{"compound": "conversion of singlet distorted octahedral [NbOCl(OH)2(H2O)2] to singlet trigonal bipyramidal [NbOCl(OH)2(H2O)] in aqueous solution", "system": "balanced by liquid water", "method": "LC-ωPBE-D3(BJ)/SMD//B3LYP-D4 with no outer waters", "remark": "not checked against measurements", "standard Gibbs free energy change at 25 °C [kJ/mol]": 17.5}
{"compound": "cleavage of the W–O bond by H2O2 (O–O bond retained) in water for the WO2(OH)-OWO2OH cluster model of WO3", "system": "3 further explicit waters, etchant at 1 mol/L, a path on which the metal first binds the new group", "method": "ωB97M-V/C-PCM//B3LYP-D4", "remark": "this method missed its lab check; includes the metal's uptake of water; the metal may hold too few waters; forms with a further bridge, which can be much lower, were left out", "relative Gibbs energy of the post-reaction complex (25 °C, separated reactants as zero) [kJ/mol]": -4.8}
{"compound": "pseudomorphic Pt/Fe(100)", "method": "r2SCAN+rVV10", "remark": "this method missed its lab check on wetting", "formation energy per atom of monolayer 1 relative to the unstrained bulk metal (negative = wetting) [eV]": -0.80, "ΔE_f (ML 2) per atom vs. unstrained bulk metal [eV]": 0.29, "formation energy of the first monolayer per unit area, from the bulk metal and the bare substrate [J m⁻²]": -1.57, "binding energy per atom of the first monolayer relative to free atoms (positive = bound) [eV]": 6.91, "energy per atom for the first ML to go subsurface, under the outermost substrate layer [eV]": 0.26}
{"compound": "gaseous LiCp", "system": "name: (cyclopentadienyl)lithium", "method": "PBE0-D3(BJ)//ωB97X-D3(BJ)", "remark": "not checked against measurements", "vertical ionization potential [eV]": 8.01, "IE_ad [eV]": 7.58}
{"compound": "wurtzite GaN with B on 12.5% of the cation sites", "system": "stress-free, one quasi-random Ga42B6N48 cell, single domain", "method": "r2SCAN+rVV10", "remark": "this method missed its lab check", "piezoelectric modulus d31 [pm/V]": -0.8, "piezoelectric modulus d15 [pm/V]": -1.9}
{"compound": "Al/Sc-terminated Al3Sc(111) with adsorbed AlH2(CH3)", "method": "detailed balance with unit sticking on RPBE//rev-vdW-DF2", "remark": "the same calculation in rev-vdW-DF2 missed its lab check on binding energies; some starts fell apart, so it may be short-lived", "log10(k_des/s⁻¹) at 200 °C": 2.4, "log10(k_des/s⁻¹) at 300 °C": 4.9, "log10(k_des/s⁻¹) at 400 °C": 6.6}
{"compound": "amorphous oxide with a metal composition of In:Ga:Zn = 2:1:3", "system": "In atom (neighbours O at 2.10, 2.14, 2.17, 2.21, 2.29 and 2.51 Å; nearest metal Zn at 2.90 Å; 2.34 Å from the defect) at interstitial H (charge +1; as a hydroxyl; nearest metals Zn at 2.3 Å, In at 2.3 Å, Zn at 2.4 Å, Ga at 2.7 Å and Zn at 3.0 Å)", "method": "DFT-r2SCAN", "remark": "such values missed their lab check, which had only other elements; a learned potential made the glass", "¹¹⁵In quadrupolar coupling constant C_Q [MHz]": -260, "quadrupolar asymmetry": 0.19}
{"compound": "surface reaction OSiO_ads → SiO_ads + O_ads on single-crystal Ir(211)", "method": "r2SCAN+rVV10//rev-vdW-DF2", "remark": "not checked against measurements", "reaction energy with each species adsorbed separately [eV]": -0.11}
{"compound": "Si2ON2", "space_group": "Cmc2_1, no. 36", "system": "Rh_Si", "method": "DFT-HSE06", "highest stable defect charge state [e]": 1, "lower limit of the stable charge states [e]": -4}
{"compound": "bare Si(100), with buckled dimers (p(2×2))", "system": "O atom (bonded to H and C, and to Si of the surface) of intact adsorbed iPrOH, coverage 0.85 per nm²", "method": "r2SCAN ΔSCF on r2SCAN+rVV10 geometries", "remark": "not checked against measurements", "core-level O 1s binding-energy shift (relative to O bonded to H and C in gaseous iPrOH) [eV]": 1.24, "initial-state part of the O 1s shift (relative to O bonded to H and C in gaseous iPrOH) [eV]": 3.87, "final-state (screening) part of the O 1s shift (relative to O bonded to H and C in gaseous iPrOH) [eV]": -2.63}
{"compound": "nitrogen vacancy near the interface of (0001)-oriented GaN with Al2O3", "system": "1.5 Å into the GaN from interface 1, the Ga face, (0001), of GaN against Al2O3, at a site bonded to 4 Ga, Fermi level at the VBM of GaN, against N2 molecules", "method": "HISS", "remark": "one site in one model; the defect moves or rebonds away from this site; includes a wider rearrangement of the stack; not converged with the cell's size; not checked against measurements", "E^f (q = +3) [eV]": -3.85}
{"compound": "WC", "space_group": "P-6m2", "system": "free-standing 1.09 nm diameter [2-1-10] nanowire, 26 atoms per repeat, as W13C13, 300 K, current along the wire", "method": "PBEsol on rescaled r2SCAN geometries", "remark": "not checked against measurements; functionals differ widely on its moments; its moments gain little, and may vanish with more k-points", "ballistic conductance [G₀]": 7.91, "ballistic conductance per unit area [×10¹⁵ S/m²]": 0.664, "ratio of ballistic conductance per cross-sectional area to that of the bulk": 2.19, "CRTA conductivity divided by the bulk value at identical τ": 1.78, "majority-spin fraction of the ballistic conductance [%]": 50}
{"compound": "reaction of AlI* with H* forming Al* and HI* on Al/Ir-terminated IrAl(110)", "method": "harmonic transition-state theory on RPBE//rev-vdW-DF2", "remark": "probably too high; only an estimate, as no saddle converged", "log10 of the forward rate coefficient in s⁻¹ per surface site at 200 °C, for unit coverages of the reactants": -11.8, "log10 of the forward rate coefficient in s⁻¹ per surface site at 300 °C, for unit coverages of the reactants": -7.4, "log10 of the forward rate coefficient in s⁻¹ per surface site at 400 °C, for unit coverages of the reactants": -4.2, "log10 of the reverse reaction rate per site in s⁻¹ at unit coverages and 300 °C": 13.1}
{"compound": "free-standing GeO2 in the rutile structure (P42/mnm, (110) slab, thickness = 4 cation layers)", "system": "2×1 cell, with 1 NH3 taken up on each face per 36 Å² cell", "method": "r2SCAN+rVV10", "remark": "not checked against measurements; sensitive to the arrangement of H", "vacuum-level difference ΔE_vac between the two sides (absolute value) [eV]": 0.00, "ionisation energy change ΔIE from the bare film (bulk band-edge reference, two-face average) [eV]": -2.66}
{"compound": "bare a-InGaZnO4", "system": "C atom (bonded to 2 H, N and C) of intact adsorbed (3-dimethylaminopropyl)dimethylindium, coverage 0.86 per nm²", "method": "HSE06 ΔSCF on r2SCAN+rVV10 geometries", "remark": "its lab check passed, but had no case like this; one small patch, and a learned potential made the glass; partly dissociated, with a bond stretched by over 18%; at best metastable, as a reacted form is lower", "E_B(C 1s) (adsorbate-free surface E_vac = 0, calibrated to one experimental line) [eV]": 292.39}
{"compound": "amorphous Ga2O3 with one added Ru atom", "system": "charge +3, mean over cells", "method": "PBEsol on r2SCAN geometries", "remark": "not checked against measurements; a learned potential made the glass; a saddle is unconfirmed; a lower path may be missing", "activation barrier for moving 10 Å from the ground-state site [eV]": 4.25}